{"formula": "HfAg3", "sg": "Pm-3m", "xc": "DFT-LDA", "mean atomic volume [A^3/atom]": 17}
{"formula": "PtAgCu2", "sg": "R3m", "xc": "GGA-PBEsol", "mean atomic volume [A^3/atom]": 14}
{"formula": "MnV2O6", "sg": "C2/m", "case": "at 12 GPa", "xc": "GGA-PBE", "mean atomic volume [A^3/atom]": 10}
{"formula": "Hg2AsI", "sg": "R3m", "case": "+0.8% biaxial strain in the (0001) plane", "xc": "GGA-PBE", "mean atomic volume [A^3/atom]": 37}